DFT results

| compound | symmetry | system | experiment | method | calculated direct band gap [eV] |
|---|---|---|---|---|---|
| Zr3TiO8 | P-43m | at 2.5 GPa | - | DD-r2SCANH | 5.611 |
| Ga₄AlAsP₄ | Imm2 | - | - | rSCAN | 1.744 |
| C₁₆H₁₁ISe | P1 | - | - | HSE06+D3 | 1.940 |
| tetradymite-type Bi₂Te₂Se | R-3m | +0.75% [1-100] uniaxial strain | unstrained Bi2Te2Se (R-3m): band gap = 0.3 eV | DD-r2SCANH | 0.619 |